Computed values

- CHOH on CH$_{2}$CHCHCH$_{2}$/Mo(110) at a precoverage of 1.8 CH$_{2}$CHCHCH$_{2}$/nm², in-plane cell area 1.12 nm²: rev-vdW-DF2 (remark: this method missed its lab check on clean surfaces; an adsorbed state may be short-lived; the layer has a lower arrangement that the search missed) adsorption energy difference from the bare surface (positive if weaker) 0.09 eV
- (CH3)2NNH2 on Ru(0001) with 1.3 hfac nm⁻² preadsorbed, 1.59 nm² cell, hfac: hexafluoroacetylacetonate: RPBE//rev-vdW-DF2 (remark: the same calculation in rev-vdW-DF2 missed its lab check on clean surfaces; the clean surface's cell may differ in width) adsorption energy difference from the bare surface (positive if weaker) -0.45 eV
- Ir(C2H4)Cp adsorbed on Ir(211) precovered with 4.4 CO per nm², in-plane cell area 1.82 nm²: optB88-vdW//rev-vdW-DF2 (remark: the same calculation in rev-vdW-DF2 missed its lab check on clean surfaces; the clean surface's cell may differ in width) adsorption energy difference from the bare surface (positive if weaker) 0.35 eV
- CH$_{3}$O adsorbed on the Rh(111) surface with 1.9 preadsorbed acetylacetonate ligands per nm², 1.57 nm² cell, acac: acetylacetonate: optB88-vdW//rev-vdW-DF2 (remark: the same calculation in rev-vdW-DF2 missed its lab check on clean surfaces; the clean surface's cell may differ in width) adsorption energy difference from the bare surface (positive if weaker) -0.07 eV
- Ni(EtCp)2 adsorbed on Ni/Si-terminated NiSi(111) precovered with 7.8 Ni per nm², in-plane cell area 1.54 nm²: rev-vdW-DF2 (remark: this method missed its lab check on clean surfaces; an adsorbate's ring lies on the surface, and has nearly left its metal; it binds differently on the clean surface) adsorption energy difference from the bare surface (positive if weaker) -0.53 eV
- SiH$_{3}$CH$_{3}$/Si-terminated NbSi$_{2}$(10-12) with an Br precoverage of 6.5 nm⁻², in-plane cell area 1.53 nm²: rev-vdW-DF2 (remark: this method missed its lab check on clean surfaces; the surface itself rearranges; an adsorbed state may be short-lived; it binds differently on the clean surface) adsorption energy difference from the bare surface (positive if weaker) 0.57 eV